DFT results

## CH$_3$C(C)CC(CH$_3$)CHO(ads) on Ru(10-11)
rev-vdW-DF2 results
d(C_ads–Ru_surf), shortest: 2.05 Å
d(H_ads–Ru_surf), shortest: 1.93 Å
d(O_ads–Ru_surf), shortest: 2.13 Å
r$_{max}$(C–C), adsorbate-internal bonds: 1.50 Å
internal C-H bond length of the adsorbate: 1.17 Å
internal C-O bond length of the adsorbate: 1.38 Å